When Zn₂Ga₂Te₃Cl₄ in P1 is calculated with r2SCAN+rVV10, the net magnetic moment is 0.00 μB/atom.
We ran r2SCAN on Na₂Nb₂Si₃O₁₂ in P2₁3 and found that its net magnetic moment is 0.00 μB/atom.